Computed values

At the SevenNet-l3i5 (machine-learned potential) level, tetragonal HfTiNbAu in P4mm, #99 (remark: doubtful: it relaxed to a cell whose proportions differ from the given one's by over 8%) shows a bulk modulus B0 of 140 GPa.

According to DFT (PBEsol), orthorhombic CdPt2In in Pmm2, #25 has a bulk modulus B0 of 164 GPa.

According to DFT (PBEsol), hexagonal Ti3CuN in P63/mmc, #194 has a bulk modulus B0 of 155 GPa.

At the DFT (PBEsol) level, rhombohedral Sr2PtAu3 in R-3m, #166 shows a bulk modulus B0 of 96 GPa.

At the hybrid DFT (HSE06) level, TiNb3C2P2 in P3m1 shows a bulk modulus B0 of 239 GPa.

According to DFT (PBEsol), InGa3AlAs2Sb3 in Cm has a bulk modulus B0 of 55 GPa.

At the DFT (PBEsol) level, Ba2OBrI in C2/m shows a bulk modulus B0 of 15 GPa.

At the PET-OMat-S (machine-learned potential) level, monoclinic Rb2NaGaI4 in P2/m, #10 shows a bulk modulus B0 of 12 GPa.

At the PET-MAD-S 1.6 (machine-learned potential) level, Al4BAs5 in R3m shows a bulk modulus B0 of 75 GPa.

At the EAM (force field) level, rhombohedral Ta3Mo2 in R-3m, #166 shows a bulk modulus B0 of 214 GPa.

According to PET-OMat-S (machine-learned potential), tetragonal Ba2PtH4 in I4/mmm, #139 has a bulk modulus B0 of 35 GPa.

At the DFT (PBEsol) level, hcp Pb (C2/m before relaxation) shows a bulk modulus B0 of 48 GPa. When it is measured, the bulk modulus is 46.63 GPa (hcp, high-pressure phase, extrapolated to zero pressure, diamond anvil XRD).

According to DFT (PBEsol), tetragonal Ta4C in I41/amd, #141 has a bulk modulus B0 of 244 GPa.

According to MACE-MPA-0 (machine-learned potential), Rh4Sn3Pb5 in P-43m has a bulk modulus B0 of 65 GPa.

According to HISS, monoclinic Nb3Si5As in C2, #5 has a bulk modulus B0 of 197 GPa.

According to DFT (PBEsol), tetragonal Zr4NiGa in I422, #97 has a bulk modulus B0 of 122 GPa.

At the DFT (PBEsol) level, hexagonal SrMgSi4 in P6/mmm, #191 shows a bulk modulus B0 of 57 GPa.

At the MACE-MPA-0 (machine-learned potential) level, orthorhombic MnInNO in Pmc21, #26 (remark: not the ground state) shows a bulk modulus B0 of 100 GPa.

According to PET-OMAD-S (machine-learned potential), cubic MgYRh4 in F-43m, #216 has a bulk modulus B0 of 165 GPa.

According to Stillinger-Weber (force field), Cd3ZnSe3Te in P3m1 has a bulk modulus B0 of 54 GPa.

According to DFT (PBEsol), MgAgAsO4 in Cmcm has a bulk modulus B0 of 108 GPa.

At the MACE-MPA-0 (machine-learned potential) level, monoclinic NaLa2RbTe4 in P2/m, #10 shows a bulk modulus B0 of 25 GPa.

According to PET-OMat-S (machine-learned potential), cubic SrPd4In in F-43m, #216 has a bulk modulus B0 of 97 GPa.

According to DFT (PBEsol), tetragonal Hf3TiTa4Ge4 in I4mm, #107 has a bulk modulus B0 of 169 GPa.